Computed values

## amorphous InGaZnO4 (cooled at 270 K/ps), In atom (bonded to 5 O and 1 H; to 6 O without the defect; 2.28 Å from the defect) at an O vacancy holding two H (charge +2; as one H on metal and a hydroxyl; the missing O was bonded to 2 In, 1 Ga and 1 Zn; nearest metals Ga at 1.7 Å, Zn at 2.2 Å, In at 2.3 Å, In at 2.3 Å and In at 3.7 Å)
HSE06 on r2SCAN geometries results
remark: such values missed their lab check, which had only other elements; a learned potential made the glass
¹¹⁵In NMR quadrupolar coupling parameter C_Q: 210 MHz